Q: What does hybrid DFT (HSE06) give for full-Heusler Co$_{2}$FeSn (remark: without LO-TO splitting)?
A: The highest phonon wavenumber at q = 0 (without LO–TO splitting) is 226 cm-1.

Task: estimate the hybrid DFT (HSE06) result for tetragonal Zr$_{5}$Co (P4/mmm, no. 123) (strained +3% in shear between [100] and [001]) (remark: without LO-TO splitting).
Answer: highest phonon wavenumber at q = 0 (without LO–TO splitting) 212 cm-1

Q: What does DFT-PBEsol give for monoclinic CoPt$_{2}$ (C2/m, no. 12)?
A: The lattice parameter a is 4.613 Å, the b is 8.179 Å, the lattice parameter c is 2.692 Å, the ρ$_{calc}$ is 18.09 g cm⁻³, the average nearest-neighbor distance ⟨d$_{NN}$⟩ is 2.641 Å and the average distance between Co and its 12 nearest neighbours is 2.681 Å.

Task: estimate the DFT (r2SCAN) result for BaO2 (Pa-3).
Answer: calculated lowest direct bandgap 3.022 eV

Q: What does PET-OMAD-S (machine-learned potential) give for tetragonal Tl$_{2}$AlH$_{5}$ (P4/mmm, no. 123)?
A: The atomic volume is 14.7 Å^3/atom.

Task: estimate the DFT-PBEsol result for Cs2SnBr3ClI2 (Fmm2) (remark: doubtful).
Answer: ε$_{∞}$ (isotropic average) 4.003 and directionally averaged long-wavelength refractive index 2.001

Q: What does DFT (LDA) give for trigonal Sn$_{6}$S$_{5}$Se (P$\bar{3}$m1, no. 164)?
A: The elastic modulus C$_{44}$ is 56.22 GPa, the ν$_{VRH}$ is 0.259, the polycrystalline P-wave velocity is 4.483 km/s, the isotropic aggregate V$_{S}$ is 2.557 km/s and the Debye temperature (elastic) is 295.5 K.

Q: What does DFT (r2SCAN) give for monoclinic ordered Ga$_{0.25}$Al$_{0.75}$N (C2/m, no. 12) (biaxial ε$_{∥}$ = -0.5%, (001) plane)?
A: The lattice parameter a is 9.532 Å, the b is 2.873 Å, the lattice parameter c is 5.015 Å, the ρ$_{calc}$ is 5.071 g cm⁻³, the average nearest-neighbor distance ⟨d$_{NN}$⟩ is 2.020 Å and the minimum distance from Ga to its nearest neighbors is 2.067 Å.